Calculated properties

| crystal | space group | method | heat of formation [eV per atom] | experiment |
|---|---|---|---|---|
| cubic BaO3Sc | Pm-3m, cubic | r2SCAN meta-GGA | -3.05 | - |
| tetragonal Ca3O7Ti2 | I4/mmm, tetragonal | HSE06 hybrid DFT | -3.19 | Ca3O7Ti2 (Cmc21): formation enthalpy -4004 kJ/mol (298 K) |
| monoclinic Na2Se3Sn2 | P21/c, monoclinic | r2SCAN meta-GGA | -0.78 | - |
| tetragonal Al2AsBi | I-42d, tetragonal | HSE06+D3 | -0.21 | - |